| Crystal | Symmetry | Case | Method | Remark | net magnetic moment μ [μB per atom] |
|---|---|---|---|---|---|
| Pt2RhFe5 | P3m1 | - | r2SCAN meta-GGA | - | 2.0 |
| MoTiNbO6 | P3m1 | - | r2SCAN+rVV10 | doubtful: a missing or small moment may come from starting with too little spin, or none | 0.0 |
| URb2Br6 | Fm-3m | ε_biax = +3% in the (001) plane | v2-sregTM | - | 0.2 |
| C10H14N4NiO10 | P-1 | at 2 GPa | r2SCAN+rVV10 | - | 0.1 |
| VW2S4Se2 | P3m1 | spins antiparallel between neighbouring (10-10) planes | HSE06+D3(BJ) | - | 0.0 |
| TiRuCoCu | Pmmm | - | BLYP | - | 0.3 |
| WTi3O8 | Immm | - | HSE06 hybrid DFT | - | 0.2 |
| RuCoO3 | R-3 | - | r2SCAN meta-GGA | doubtful | 0.2 |